Simulation summary

tetragonal SrCoIn5 (P4/mmm, no. 123) was studied in r2SCAN, where its net magnetic moment μ equals 0.00 μB per atom. Within r2SCAN, cubic Na3Rh4Ge4 (I-43m, no. 217) is found to have a net magnetic moment μ of 0.00 μB per atom.